Calculated properties

## AgAu5In4Sb4 (P-1)
r²SCAN results
avg. distance from Ag to its 7 NNs: 2.866 angstrom

## Mg4NbRh5 (P4/mmm), V substituting for Nb, 1 in 4
PBEsol results
N(E) within ~0.4 eV of EF: 0.655 states/eV per atom
spin polarisation in the vicinity of the Fermi level: 6.95 %
total spin magnetic moment of the cell: 0.807 μB
maximum atom-resolved spin moment: 0.660 μB

## Y3MnAl3Ge2 (P-62m), (10-10) surface, 6.0 Å film
HISS results
remark: not the ground state; doubtful: it includes the strain energy of another functional's geometry
E_surf: 1.29 J m-2

## ordered Zr0.5Ti0.5Te2 (P2/m, #10), neutral vacancy on the Ti sublattice, 48 atoms/cell
rVV10 results
N(E) within ~0.4 eV of EF: 0.469 states/eV per atom

## Sc4FeGa, (010) film, about 12 Å thick (on the ordered crystal's own axes)
PBEsol results
N(E) within ~0.2 eV of EF: 1.027 states/eV per atom

## Mg6La2Ge3 (P-62m, #189)
PET-OMAD-S (machine-learned potential) results
E_f: -0.40 eV per atom

## Pb16Sn8S19BrSe4 (Cm, #8)
rVV10 results
lattice parameter a: 12.18 angstrom
lattice parameter b: 17.09 angstrom
unit-cell parameter c: 12.80 angstrom

## Y2NiAl4Si2 (I4/mmm, #139)
HSE06 results
remark: doubtful
N(E) within ~0.2 eV of EF: 0.310 states/eV per atom